First-principles data

Formula  Case  Theory  Remark  ¹⁴N isotropic hyperfine coupling constant [MHz]  Nitrogen-14 anisotropic hyperfine parameter (A∥ − a)/2 [MHz]
wurtzite AlN  strontium on the aluminum site, charge +1, spin 1, about Cs symmetry, nucleus: N with 4 Al at 1.86 to 1.91 Å, 2.77 Å from the atom with the most spin, mean of 2 alike  r2SCAN on HSE06 geometries  in a test radical the isotropic part was over 25% off the all-electron value  2.71  1.81